Crystal, Space group, Case, Method, Calculated band gap [eV]
K2SrZn2Se2S2, Cm, -, PBEsol+D3(BJ), 1.8
Pt4Ag(101), "I4/m, No. 87", 9.9 Å thick film, DFT-PBEsol, 0.0
Cs8AgAuBr6, "Immm, No. 71", -, hybrid DFT (HSE06), 2.8
Hf4SnC2Se(11-20), "P-6m2, No. 187", 8.4 Å thick film, hybrid DFT (HSE06), 0.0